Relaxed structures from a DFT study of the aqueous cleavage of the Sc-O bond of Sc(OH)2(H2O)-OSi(OH)3 (a cluster model of a silicate of Sc) by H3PO4; 3 further explicit waters

They can include metastable forms and fragments. Learned potentials proposed many of the starting structures.

The reactants' complex (16 H, 14 O, 1 P, 1 Sc and 1 Si atoms, singlet), relaxed in B3LYP-D4 in a continuum of water:
33
pbc="F F F"
O -0.37 -2.511 -2.001
Si -1.527 -2.106 -0.907
O -2.341 -0.775 -1.449
O -2.563 -3.372 -0.75
O -0.916 -1.798 0.555
Sc -0.054 -0.372 1.567
O 1.011 1.379 2.366
O 0.828 -1.639 3.11
O -1.576 0.012 3.1
O 1.167 -0.306 -2.182
P 0.412 0.96 -2.624
O -0.948 0.626 -3.214
O 1.31 1.685 -3.772
O 0.355 2.011 -1.515
O -1.155 1.062 0.387
O 1.673 -0.488 0.306
O 2.194 2.566 0.337
H 0.266 -1.765 -2.176
H -1.885 -0.253 -2.177
H -3.063 -3.649 -1.532
H 1.471 1.93 1.659
H 1.434 -1.273 3.775
H -1.809 -0.673 3.748
H -2.406 0.451 2.851
H 0.517 1.994 2.93
H 1.153 -2.53 2.898
H 1.422 1.139 -4.567
H -0.573 1.514 -0.311
H -1.829 0.587 -0.148
H 2.426 0.092 0.5
H 1.506 -0.409 -0.708
H 1.557 2.386 -0.412
H 2.313 3.527 0.356

The products' complex (16 H, 14 O, 1 P, 1 Sc and 1 Si atoms, singlet), relaxed in B3LYP-D4 in a continuum of water:
33
pbc="F F F"
O 0.884 0.624 4.3
Si 0.446 0.06 2.829
O 1.862 -0.328 2.07
O -0.544 -1.215 3.018
O -0.234 1.228 1.919
Sc 0.815 -0.946 -1.853
O 2.042 0.236 -0.578
O 1.739 -1.932 -3.216
O 0.846 -2.442 -0.241
O -1.18 -1.026 -1.575
P -2.059 -0.922 -0.301
O -3.566 -1.259 -0.755
O -1.59 -1.954 0.716
O -2.122 0.502 0.218
O 0.439 0.87 -2.968
O -1.209 2.349 -1.529
O 1.135 2.674 -0.044
H 0.193 0.815 4.952
H 2.459 -0.971 2.482
H -1.001 -1.539 2.188
H 2.083 -0.066 0.365
H 1.429 -2.566 -3.876
H -0.032 -2.401 0.238
H 1.533 -2.374 0.441
H -0.971 0.97 1.288
H 1.771 1.201 -0.503
H -3.683 -2.165 -1.087
H -0.2 1.496 -2.516
H 1.177 1.403 -3.304
H -1.641 1.704 -0.906
H -1.916 2.892 -1.907
H 0.359 2.779 -0.635
H 0.732 2.303 0.773

An intermediate (16 H, 14 O, 1 P, 1 Sc and 1 Si atoms, singlet), relaxed in B3LYP-D4 in a continuum of water:
33
pbc="F F F"
O -3.046 0.312 1.585
Si -1.562 0.173 2.276
O -1.701 1.032 3.671
O -1.275 -1.41 2.682
O -0.387 0.703 1.314
Sc 0.504 0.363 -0.408
O 2.213 -0.469 0.634
O 1.724 0.164 -2.262
O 1.311 2.409 -0.45
O -0.32 -1.444 -0.819
P -1.754 -2.03 -0.711
O -2.778 -0.912 -0.869
O -1.967 -2.959 -2.019
O -1.904 -2.874 0.533
O 1.445 -1.901 2.71
O -1.232 1.117 -1.549
O 2.518 2.705 -2.859
H -3.097 -0.089 0.682
H -0.899 1.195 4.188
H -1.507 -2.05 1.948
H 1.982 -1.018 1.446
H 2.063 0.998 -2.669
H 0.814 3.151 -0.073
H 1.748 2.726 -1.278
H 2.878 -0.965 0.133
H 1.38 -0.388 -2.982
H -1.423 -3.764 -2.017
H 0.471 -1.742 2.776
H 1.809 -1.613 3.562
H -1.579 1.989 -1.306
H -1.967 0.454 -1.38
H 2.08 3.201 -3.569
H 3.459 2.936 -2.922

An intermediate (16 H, 14 O, 1 P, 1 Sc and 1 Si atoms, singlet), relaxed in B3LYP-D4 in a continuum of water:
33
pbc="F F F"
O 2.802 -2.722 -0.904
Si 1.352 -2.012 -1.203
O 0.322 -3.026 -2.017
O 1.668 -0.699 -2.162
O 0.643 -1.638 0.173
Sc -0.199 -0.209 1.249
O -2.151 -0.868 0.591
O -1.298 1.062 2.677
O 0.19 -1.383 3.055
O 2.222 1.711 -0.958
P 1.161 1.953 0.211
O 1.15 3.42 0.509
O -0.202 1.343 -0.235
O 1.499 1.034 1.415
O -0.769 3.658 2.453
O -0.683 0.535 -2.733
O -2.166 -1.651 -1.924
H 3.393 -2.905 -1.65
H 0.568 -3.321 -2.907
H 2.151 0.813 -1.377
H -2.931 -0.314 0.75
H -1.134 2.052 2.631
H 0.849 -2.096 3.064
H 0.186 -0.99 3.943
H -2.208 -1.194 -0.363
H -0.046 3.676 1.774
H -0.575 0.981 -1.851
H -1.428 -2.294 -1.989
H -0.374 4.026 3.258
H 0.868 -0.278 -2.568
H -0.818 1.237 -3.387
H -2.25 0.94 2.816
H -1.791 -0.842 -2.343

An intermediate (16 H, 14 O, 1 P, 1 Sc and 1 Si atoms, singlet), relaxed in B3LYP-D4 in a continuum of water:
33
pbc="F F F"
O -0.731 1.016 -3.47
Si -1.451 1.694 -2.19
O -2.928 2.279 -2.553
O -0.636 2.938 -1.494
O -1.468 0.527 -1.015
Sc 0.175 -0.925 -0.584
O 1.602 -2.388 0.077
O 0.168 -1.259 -2.538
O -1.311 -2.211 0.353
O 2.687 1.098 1.718
P 1.468 1.101 0.847
O 1.654 0.547 -0.592
O 0.967 2.613 0.724
O 0.303 0.209 1.358
O -2.254 1.053 1.381
O 3.423 -1.538 1.773
O -0.609 -1.839 2.892
H -0.317 0.115 -3.271
H -3.512 1.76 -3.128
H -0.638 3.822 -1.892
H 2.325 -2.106 0.725
H -1.903 0.774 -0.127
H -2.254 -2.046 0.189
H -1.182 -2.217 1.345
H 1.302 -3.271 0.346
H -1.316 0.853 1.623
H 0.36 2.773 -0.043
H -0.119 -1.06 2.538
H -2.374 1.998 1.56
H 4.324 -1.631 1.43
H 3.254 -0.56 1.809
H 0.918 -1.667 -2.996
H 0.074 -2.453 3.204

An intermediate (16 H, 14 O, 1 P, 1 Sc and 1 Si atoms, singlet), relaxed in B3LYP-D4 in a continuum of water:
33
pbc="F F F"
O -0.521 4.034 -0.417
Si 0.015 2.709 0.365
O -0.872 2.416 1.703
O 1.599 2.886 0.699
O -0.243 1.421 -0.652
Sc -0.35 -0.819 -0.183
O 0.833 -1.037 -2.094
O -0.641 -2.75 0.166
O -1.818 -0.845 -1.922
O 1.712 -0.942 0.436
P 1.525 -0.389 1.868
O 1.873 -1.521 2.929
O 2.356 0.817 2.212
O -0.011 -0.137 1.873
O 0.517 -3.691 2.348
O 0.421 1.432 -3.231
O -2.413 -0.345 0.642
H 1.769 -1.117 -1.85
H -0.697 1.505 2.043
H 1.985 2.169 1.281
H 0.776 -0.241 -2.673
H 0.061 -3.394 1.501
H -1.539 -1.316 -2.724
H -2.73 -1.131 -1.753
H -0.009 1.542 -1.614
H 1.385 -2.389 2.746
H -0.188 4.909 -0.167
H -2.901 0.385 0.228
H 1.091 -4.427 2.088
H -0.292 1.572 -3.875
H -2.366 -0.122 1.585
H -1.486 -3.177 -0.029
H 1.157 1.992 -3.529

An intermediate (16 H, 14 O, 1 P, 1 Sc and 1 Si atoms, singlet), relaxed in B3LYP-D4 in a continuum of water:
33
pbc="F F F"
O -1.467 -0.805 2.614
Si -1.237 0.766 2.19
O -2.604 1.452 1.587
O -1.027 1.615 3.591
O -0.007 0.896 1.163
Sc 0.927 0.676 -0.534
O 2.159 0.826 -2.422
O -0.487 1.871 -1.694
O 2.039 2.56 -0.124
O 0.056 -1.019 -1.158
P -0.969 -2.097 -0.724
O -2.382 -1.666 -1.044
O -0.61 -3.415 -1.602
O -0.734 -2.545 0.708
O 1.795 -2.521 1.546
O 2.633 -0.424 0.233
O -2.863 0.908 -1.087
H -1.213 -1.479 1.928
H -2.777 1.301 0.627
H -0.367 1.278 4.215
H 2.803 0.125 -2.61
H -0.462 2.834 -1.579
H 2.871 2.793 -0.567
H 2.093 2.916 0.777
H 1.698 0.994 -3.26
H -1.436 1.586 -1.535
H -0.773 -3.298 -2.552
H 2.214 -3.353 1.282
H 0.848 -2.587 1.232
H 2.38 -1.253 0.753
H 3.289 0.055 0.763
H -2.728 -0.091 -1.115
H -3.662 1.101 -1.6

An intermediate (16 H, 14 O, 1 P, 1 Sc and 1 Si atoms, singlet), relaxed in B3LYP-D4 in a continuum of water:
33
pbc="F F F"
O -0.046 3.157 -1.67
Si 0.368 1.598 -1.428
O -0.32 0.608 -2.513
O 1.999 1.451 -1.403
O -0.131 1.231 0.102
Sc 0.434 -0.523 1.498
O 2.342 0.575 1.263
O 1.172 -1.605 2.92
O -0.532 0.88 2.917
O -3 -2.869 0.04
P -2.256 -1.446 -0.187
O -1.369 -1.355 1.076
O -1.384 -1.561 -1.437
O -3.294 -0.349 -0.246
O 1.032 -1.633 -0.277
O 3.044 -0.96 -2.021
O -2.457 1.746 1.14
H 0.067 3.558 -2.545
H -0.77 -0.218 -2.157
H 2.409 0.622 -1.757
H 3.173 0.117 1.466
H 0.746 -2.233 3.519
H -0.765 0.526 3.79
H -1.351 1.281 2.544
H -3.656 -3.071 -0.647
H 2.461 1.001 0.384
H 3.971 -1.083 -1.76
H 0.235 -1.77 -0.858
H 1.804 -1.459 -0.864
H -2.904 0.998 0.642
H 2.972 -1.344 -2.91
H -1.027 1.578 0.406
H -2.968 2.551 0.973

The products' complex (16 H, 14 O, 1 P, 1 Sc and 1 Si atoms, singlet), relaxed in B3LYP-D4 in a continuum of water:
33
pbc="F F F"
O -1.833 0.79 -2.498
Si -2.166 1.998 -1.47
O -3.531 2.729 -2.012
O -1.006 3.173 -1.417
O -2.331 1.471 0.065
Sc 0.334 -1.332 -0.142
O 0.686 -2.009 1.98
O -0.025 -1.082 -2.07
O -1.732 -1.089 0.526
O 1.956 1.646 2.183
P 0.817 1.789 1.204
O 0.712 0.57 0.249
O 1.209 3.029 0.242
O -0.55 2.078 1.808
O -0.144 -3.494 -0.368
O 3.071 -0.76 2.175
O 2.491 -1.777 -0.245
H -1.131 0.092 -2.314
H -4.239 2.178 -2.376
H -0.814 3.664 -2.23
H 1.541 -1.642 2.318
H -1.664 1.773 0.784
H -2.399 -1.717 0.211
H -2.085 -0.173 0.348
H 0.004 -1.759 2.623
H 0.192 -4.153 0.26
H 0.484 3.199 -0.405
H 2.946 -1.407 0.557
H -0.149 -3.919 -1.24
H 2.728 0.182 2.209
H 3.838 -0.808 2.763
H -0.183 -1.8 -2.699
H 2.97 -1.442 -1.02
